Computed values

wurtzite Al0.75Sc0.25N with Be on 12.5% of the cation sites and compensating vacancies on 4.17% of the N sites, stress-free, one quasi-random Al30Sc12Be6N46 cell | HSE (remark: not checked against measurements) | cell parameter a 3.203 Å | lattice constant c 4.969 Å
N(CH3)3-covered Al-terminated Al3Ti(110), 1.4 nm² cell | r²SCAN+rVV10//rev-vdW-DF2 (remark: not checked against measurements; at best metastable in rev-vdW-DF2) | ΔE_ads per adsorbate (mean, 2.9 nm^-2, negative = exothermic) -0.83 eV
α-cristobalite SiO2(101) with 4.9 Si-CH3 per nm², O atom (in O3; bonded to 2 O) of reacted O3 (turned into CH3O3 (with CH3 from the slab, on Si)), coverage 0.61 per nm² | r²SCAN ΔSCF on r²SCAN+rVV10 geometries (remark: not checked against measurements; other products may be lower; less sure, as electrons probably drifted into a level that the hole pulls down) | core-level O 1s binding-energy shift (relative to O bonded to 2 O in gaseous O3) -7.29 eV | final-state (screening) part of the O 1s shift (relative to O bonded to 2 O in gaseous O3) -2.31 eV
the reaction Ni(CO)* → Ni* + CO* on Ni(111) | harmonic transition-state theory on rev-vdW-DF2 (remark: this method missed its lab check on barriers; the saddle has no imaginary mode on a rigid slab) | log10 of the forward rate coefficient in s⁻¹ at 200 °C 11.7 | log10 of the forward rate coefficient in s⁻¹ at 300 °C 11.9 | log10 of the forward rate coefficient in s⁻¹ at 400 °C 12.0 | 300 °C reverse rate constant per site at unit coverages, log10(k/s⁻¹) 11.4
the gas-phase dissociative electron attachment e⁻ + MoOFCl → MoOCl⁻ + F | CCSD(T)//ωB97X-D3(BJ) (remark: not checked against measurements; some of this molecule's thresholds have a large triples correction; a ground state's spin is unsure) | thermodynamic threshold (T = 0 K) 4.08 eV
the gas-phase dissociative electron attachment e⁻ + Mo(CO)(CNMe) → Mo(CNMe)⁻ + CO, CNMe: methyl isocyanide | PBE0-D3(BJ)//ωB97X-D3(BJ) (remark: not checked against measurements; a ground state's spin is unsure) | thermodynamic threshold (T = 0 K) 0.99 eV
low-density amorphous structure of InGaZnO4 at 5.24 grams per cubic centimetre, Ga atom (neighbours O at 1.81, 1.83 and 1.83 Å; H at 1.64 Å; nearest metal Zn at 2.68 Å; 1.64 Å from the defect) at an O vacancy holding one H (charge +1; as H on metal; the missing O was bonded to 2 Ga and 1 Zn; nearest metals Ga at 1.8 Å, Ga at 1.9 Å, Zn at 2.6 Å, Zn at 3.0 Å and Zn at 3.2 Å) | HSE06 ΔSCF on r²SCAN geometries (remark: not checked against measurements; a learned potential made the glass; without the cell's charged background, about 0.2 eV higher per unit of positive charge) | Ga 2p binding energy relative to the average for gallium in the defect-free film 0.21 eV
a Ge dangling bond (backed by three O) with P in place of the Ge near the interface of nitrided GeO2 on Ge(001), 5.1 Å into the amorphous GeO2 from interface 1 | HSE (remark: one site in one model; one charge is only metastable; this method missed its lab check) | Fermi energy relative to the Ge VBM at which charge states +1 and 0 are equally stable -0.79 eV
reaction Rh(MeCp)(chd)(g) + 1/2 chd(g) → Rh(s) + 5/2 C6H6(g) + 2 H2(g), chd: 1,3-cyclohexadiene | rev-vdW-DF2 (remark: this method missed its lab check, putting depositions too far uphill) | ΔE_rxn (electronic) -0.45 eV | reaction free energy at 200 °C with each gas at 1 bar -2.69 eV | reaction free energy at 300 °C with each gas at 1 bar -3.07 eV | reaction free energy at 400 °C with each gas at 1 bar -3.45 eV
Pt(CH3)2 + CH4 → PtH(CH3)3 (gas phase, oxidative addition) | PW6B95-D3(BJ) on a saddle from the learned potential OrbMol-v2 (remark: not checked against measurements; DFT didn't confirm this saddle) | singlet transition-state energy without ZPE relative to the free reactants 74.7 kJ mol⁻¹
the gas-phase reaction HfI4 + SiF(OSiH3)3 → HfFI3 + SiI(OSiH3)3, second reactant: a molecular model of a fluoride; surface modeled: silica | PW6B95-D3(BJ)//ωB97X-D3(BJ) (remark: not checked against measurements) | ΔHr(T = 298 K) 41.1 kJ mol⁻¹
surface reaction SiCl4_ad → SiCl3_ad + Cl_ad on Si-terminated MoSi2(112) (tetragonal phase) in the presence of 12.1 coadsorbed O per nm², 1.24 nm² cell | harmonic transition-state theory on RPBE//rev-vdW-DF2 (remark: the surface itself rearranges; the layer has a lower arrangement that the search missed; may include a further rebuilding of the surface; the reactant is unbound in this method, so this means little) | log10 of the forward rate coefficient in s⁻¹ at 200 °C -1.4 | log10 of the forward rate coefficient in s⁻¹ at 300 °C 1.1 | log10 of the forward rate coefficient in s⁻¹ at 400 °C 2.9
gas-phase reaction Sn(NMe2)4 + H2S → Sn(NMe2)3(SH) + HNMe2 | transition-state theory on CCSD(T)//PBE0-D3(BJ) (remark: not checked against measurements; the reactants first form a complex; the barrier from the reactants' complex may be much higher) | log10 k_eff (s⁻¹) per molecule at 100 Pa co-reactant pressure and 200 °C 3.3 | log10 k_eff (s⁻¹) per molecule at 100 Pa co-reactant pressure and 300 °C 3.3 | log10 k_eff (s⁻¹) per molecule at 100 Pa co-reactant pressure and 400 °C 3.3
bare Co(0001), surface Co atom (bonded to H and 9 Co; level with the adsorbate-free surface's top heavy atom; one of 4 alike) beside reacted SiH2Cl2 (split into Cl2Si (on Co) and 2 × H (on Co)), coverage 1.19 per nm² | PBEsol ΔSCF on r²SCAN+rVV10 geometries (remark: its lab check passed, but had no case like this; other products may be lower; about the mean of a spin-split line) | Co 2p3/2 binding energy shift relative to the substrate peak -0.15 eV
dissociation of HfH3Cl into HfH3 and Cl in the gas phase | CCSD(T)//ωB97X-D3(BJ) (remark: not checked against measurements) | bond strength (BDE, 0 K) 5.60 eV
O-O dimer formed by self-trapped holes (peroxide, defect charge +2) in an amorphous oxide with cation ratio In:Ga:Zn = 10:1:1, on atoms within a few Å of an O site at the top of the valence band, originally bonded to Zn at 1.99 Å, In at 2.00 Å, In at 2.05 Å | HSE06 (relaxed in HSE06) (remark: a learned potential made the glass; not checked against measurements, and a related check on crystals missed; one site in one model; includes a lasting rearrangement of the glass) | (0/2+) CTL below the CBM 1.29 eV | (0/2+) CTL above the VBM 0.89 eV
amorphous InGaZnO_x (In/Ga/Zn molar ratio 3/1/1), O atom (bonded to 3 In; 3.00 Å from the defect) at an O vacancy holding one H (charge -1; as H on metal; the missing O was bonded to 2 In and 1 Zn; nearest metals In at 1.6 Å, In at 2.1 Å, In at 2.2 Å, Zn at 2.6 Å and Zn at 3.1 Å) | LAK on r²SCAN geometries (remark: such values missed their lab check; a learned potential made the glass; it may ionize in a larger cell; metals trap two of the electrons, and in HSE06 such forms are almost never as stable as charge +1) | C_Q (e²qQ/h) of ¹⁷O -3.54 MHz
CH2CHCHC(a) → CHCHCHC(a) + H(a) on the Ru(10-11) facet | rev-vdW-DF2 | C–H distance in the transition state, breaking bond 1.65 Å | imaginary frequency of the transition state (magnitude, rigid slab) 829 cm-1 | net adsorbate charge at the transition state from Bader analysis -0.86 e | ΔZPE‡ (forward) -0.12 eV
scission of surface-bound Ir(CH2CHCH2)3 into surface-bound Ir(CH2CHCH2)2 and CH2CHCH2 on Ir(211) | optB88-vdW//rev-vdW-DF2 (remark: the same calculation in rev-vdW-DF2 missed its lab check) | activation energy from the adsorbed reactant 0.19 eV | saddle-point energy with respect to the gaseous reactant -5.13 eV
OH-terminated amorphous Al2O3 (7.2 OH nm⁻²), Al atom (bonded to H and 2 C, and to O of the surface) of intact adsorbed AlHMe2, coverage 0.90 per nm² | r²SCAN ΔSCF on r²SCAN+rVV10 geometries (remark: its lab check passed, but had no case like this; one small patch, and a learned potential made the glass; the surface is metastable, as it has a lower form; its calibration, in a metal, may not carry over; a bond of the surface opens) | Al 2p3/2 core-electron binding energy (CEBE) from the adsorbate-free substrate's vacuum level on a scale anchored to one measured line 77.69 eV
(CH3)2NNH2 adsorbed on the Mo(110) surface precovered with 1.8 × 10^14 CH2CHCHCH2/cm², 1.12 nm² cell | RPBE//rev-vdW-DF2 (remark: the same calculation in rev-vdW-DF2 missed its lab check on clean surfaces) | surface binding energy of the adsorbate, Eb (negative if bound) -0.10 eV | shift in adsorption energy vs. the clean surface (positive if weaker) 0.52 eV
(2×1)-reconstructed Ge(100) surface with each dimer atom capped by a single Br, etch step (*Ge)GeBr3 → *GeBr + GeBr2(g) (GeBr2 leaving; once the site has reacted with 2 Br2), 1.28 nm² cell | r²SCAN+rVV10 (remark: this method missed its lab check on barriers; includes the strain of a crowded layer) | activation energy 0.33 eV
rhombohedral (R3m) InGaZnO4 in which 4% of the Ga is replaced by Ti ([Ti] = 4.9×10²⁰ cm⁻³), crystal with Ga and Zn in separate layers, periodic array of neutral dopants, at the undoped r2SCAN lattice, no spin-orbit coupling | LAK on r²SCAN geometries (remark: the same calculation in HSE06 missed its lab check) | computed Δ(EC − EV) on doping for the host-like band edges 0.047 eV
clean monoclinic HfO2(-111), ordered monolayer of the carboxylic acid C13H23F3O2 (R-COOH → RCOO* + H*, R = 12,12,12-trifluorododecyl, H* on a surface anion), 4.58 molecules per nm², 2 per cell | rev-vdW-DF2 | number of gauche defects in the chains 0 per cell | mean molecule–substrate bond count 1.5 per molecule | mean O_ads–Hf_surf bond length 2.15 Å
individual Cu adatom at the Au(111) B-step with triangular microfacets | transition-state theory on RPBE with r²SCAN+rVV10's prefactor (remark: the same calculation in r2SCAN+rVV10 missed its lab check on barriers; the prefactor is assumed, and may be tenfold off) | exchange rate per path for step descent at 25 °C 1.4e+09 s⁻¹ | exchange rate per path for step descent at 100 °C 6.4e+09 s⁻¹ | exchange rate per path for step descent at 250 °C 3.6e+10 s⁻¹ | exchange rate per path for step descent at 400 °C 9.2e+10 s⁻¹
monoclinic (P21/c) ZrO2 with Y on 6.25% of the cation sites and Ta on 6.25% of the cation sites, clamped to the polar phase's (001) plane at -2% biaxial strain, in its own lowest orientation, one quasi-random Zr28Y2Ta2O64 cell | DFT-LDA (remark: not checked against measurements) | minimum pseudocubic lattice parameter 4.923 Å | bpc (apc ≤ bpc ≤ cpc) 5.112 Å | max(apc, bpc, cpc) 5.323 Å
the aqueous cleavage of the B-O bond of [B(OH)3-OSiH3]⁻ (a cluster model of borosilicate glass) by H3PO4, 3 further explicit waters, etchant at 1 mol/L, dissociative path | ωB97M-V/C-PCM//B3LYP-D4 (remark: this method missed its lab check) | Gibbs energy change ΔG for forming the prereaction complex from the separated reactants at 25 °C -23.5 kJ mol⁻¹ | Gibbs energy of the first transition state relative to the separated reactants (B-O breaks, 25 °C) -11.4 kJ/mol | ΔG(separated reactants → intermediate) for bond cleavage without replacement at 25 °C -52.0 kJ mol⁻¹ | free energy of the second transition state (formation of the B–O bond) relative to the isolated reactants at 25 °C -12.5 kJ mol⁻¹ | free energy of the product complex with respect to the isolated reactants at 25 °C -16.2 kJ mol⁻¹
monoclinic InAl7N8 in Cm, no. 8, substitutional Gd impurity at the Al site (GdAl), an ordered alloy, on the 2a site with 4 N neighbours at a mean 1.91 Å | DD-RSH-CAM (remark: 4f levels left out) | (0/+) CTL above the VBM 0.62 eV | (0/+) CTL below the CBM 4.60 eV
amorphous Al2O3 on amorphous In3GaZn2O8, O atom (bonded to 2 Zn at 1.94 to 2.11 Å and 2 In at 2.17 to 2.20 Å; 7.0 Å into the amorphous In3GaZn2O8 from the interface) in a stack | HSE (remark: one small model of the interface) | O IAO charge (ground state) -1.09 e
gaseous OSiMe3, name: trimethylsiloxyl radical | ωB97M-V without VV10//ωB97X-D3(BJ) | electric dipole moment 2.23 D
Nb substituting for one Si atom at a depth of 4.6 Å in Si-terminated NiSi2(111) | rev-vdW-DF2 | height of Nb relative to the top atomic plane of the clean surface -4.56 Å | off-center displacement of Nb 0.06 Å | r(Nb–nearest Ni) 2.45 Å | r(Nb–nearest Si) 2.72 Å | Nb Bader charge 1.07 e | max. host atom displacement 0.23 Å
one F atom replacing one O atom in a-In2O3, at an O site originally bonded to In at 2.13 Å, In at 2.14 Å, In at 2.31 Å, In at 2.34 Å, Fermi level at the conduction band minimum, against ½F2 and ½O2 | HSE (remark: a learned potential made the glass; not checked against measurements; one site in one model; the ion has left its site, so it's more like an interstitial near a neutral vacancy) | energy required to form the defect in charge state -1 -0.11 eV